Calculations on S on O's site in HfZrO4 (Pc) (polar orthorhombic phase, Hf and Zr in alternate (001) planes, charge +3, spin 1/2, on the O site with 2 Hf and 1 Zr at a mean 2.11 Å, about C1 symmetry, nucleus: Zr with 7 O at 1.97 to 2.37 Å, 4.38 Å from the atom with the most spin) with PBEsol on HSE06 geometries (remark: this charge is never the stable one) yield a ⁹¹Zr quadrupole coupling constant C$_{Q}$ of 20.5 MHz and a N↑ − N↓ in the atom's Voronoi cell of 0.012 electrons.
With DD-PBE0 on HSE06 geometries, we obtain for Al on Zr's site next to N on O's site in monoclinic ZrO2 (P21/c) (charge -1, spin 1/2, on the O site with 3 Zr at a mean 2.09 Å, about C1 symmetry, nucleus: Zr with 6 O at 2.04 to 2.29 Å and 1 N at 2.20 Å, 2.2 Å from the atom with the most spin) (remark: this charge is never the stable one) a ⁹¹Zr quadrupole coupling constant C$_{Q}$ of -23.3 MHz and a N↑ − N↓ in the atom's Voronoi cell of 0.001 electrons.